## YScO3 (yttrium scandate) (Pmn21)
r2SCAN meta-GGA results
mean distance from Y to its 7 nearest neighbours: 2.338 Å